Calculated properties

Mo adatom on pseudomorphic 2 ML Co/Cu(100) by RPBE (remark: the same calculation in r2SCAN+rVV10 missed its lab check on metal adatoms; functionals disagree on its spin; the added element's arrangement is assumed) -> adsorption energy relative to the free atom (negative = bound) -3.523 eV